Simulation summary

- lone In adatom on F/Si(111) with every first-layer Si atom bearing one F: rev-vdW-DF2 (remark: the same calculation in r2SCAN+rVV10 missed its lab check on barriers; an idealized termination) E$_d$ (hopping, easiest direction) 0.096 eV
- lone Co adatom on the Zr-alloyed Ru(0001) surface, with Zr in 25% of top-layer sites: DFT (PBEsol) (remark: not checked against measurements; the added element's arrangement is assumed) E$_d$ (hopping, easiest direction) 1.124 eV
- a single C adatom on Au(111): r²SCAN+rVV10 (remark: this method missed its lab check on barriers) E$_d$ (hopping, easiest direction) 0.544 eV
- a single Zr adatom on Ta(100): DFT (PBEsol) (remark: the same calculation in r2SCAN+rVV10 missed its lab check on barriers; functionals disagree on its spin) E$_d$ (hopping, easiest direction) 0.410 eV